First-principles data

1. RbH3N4O12 (R3): r²SCAN+rVV10 mass per unit volume 2.16 g cm⁻³, energy relative to competing phases 18 meV/atom, cohesion energy 3.70 eV atom⁻¹
2. zinc tin nitride (P-4m2): r2SCAN mass per unit volume 6.55 g cm⁻³, energy relative to competing phases 10 meV/atom, cohesion energy 3.66 eV atom⁻¹
3. InBa2As2F (P42/mcm): r²SCAN+rVV10 mass per unit volume 5.38 g cm⁻³, energy relative to competing phases 29 meV/atom, cohesion energy 4.19 eV atom⁻¹
4. claudetite II (As2O3) (P21/c), no spin: r2SCAN mass per unit volume 4.03 g cm⁻³, cohesion energy 4.12 eV atom⁻¹ [experiment: As2O3 (monoclinic (claudetite II), P21/c): density = 4020 kg/m³; As2O3 (claudetite, P21/c): cohesive energy = 4.1007 eV per atom (0 K)]